Formula	Case	Functional	Remark	TS energy relative to separated reactants [eV]	Surface reaction barrier starting from the adsorbed state [eV]	TS energy on the inhibited surface relative to that on the uninhibited surface, each at its best site [eV]	Reaction energy from the separated reactants to the adsorbed products [eV]	Overall energy change of reaction from isolated reactants to isolated products [eV]
amorphous SiO2 with 4.1 OH per nm²	reaction O-H* + MoCl5 → O-MoCl4* + HCl at a full inhibitor layer of benzoic acid (bound by PhCOOH + OH* → C7H5O2* + H2O; 3.4 per nm²), less one molecule per cell,, 1.45 nm² cell	rev-vdW-DF2//r²SCAN+rVV10	not checked against measurements; one patch of a glass that a learned potential made; the slab has a lower form	0.50	1.67	0.81	0.20	0.22